{"formula": "Si2N2O", "case": "Si primary knock-on atom (PKA), sinoite-type, a > b > c, 3 N + 1 O coordinated site, 200 atoms, T = 0 K, PKA direction [-1 -0.34 0.94], 36° off the closest bond, passing 0.9 Å from the N atom 3.8 Å ahead", "xc": "r2SCAN molecular dynamics", "remark": "this method missed its lab check in oxides; from the kinematics of one head-on collision with a free atom", "minimum Xe ion energy to give the threshold recoil (for any lasting damage) [eV]": 53.6, "minimum electron energy to give the threshold recoil (for any lasting damage) [keV]": 306}